Calculations on gaseous InMeCl (name: chloro(methyl)indium) with G0W0@ωB97X-D3(BJ)//ωB97X-D3(BJ) (remark: not checked against measurements) yield a BE of occupied level 7 (levels counted from the highest, degeneracies grouped) of 13.7 eV, a BE of occupied level 8 (levels counted from the highest, degeneracies grouped) of 14.6 eV, a BE of occupied level 9 (levels counted from the highest, degeneracies grouped) of 22.2 eV, a BE of occupied level 10 (levels counted from the highest, degeneracies grouped) of 23.5 eV, a BE of occupied level 11 (levels counted from the highest, degeneracies grouped) of 24.9 eV and a BE of occupied level 12 (levels counted from the highest, degeneracies grouped) of 24.9 eV. Calculations on gaseous B(iPr)3 (name: triisopropylborane) with G0W0@ωB97X-D3(BJ)//ωB97X-D3(BJ) yield a BE of occupied level 7 (levels counted from the highest, degeneracies grouped) of 14.0 eV, a BE of occupied level 8 (levels counted from the highest, degeneracies grouped) of 14.3 eV, a BE of occupied level 9 (levels counted from the highest, degeneracies grouped) of 14.7 eV, a BE of occupied level 10 (levels counted from the highest, degeneracies grouped) of 15.7 eV, a BE of occupied level 11 (levels counted from the highest, degeneracies grouped) of 16.1 eV and a BE of occupied level 12 (levels counted from the highest, degeneracies grouped) of 19.0 eV.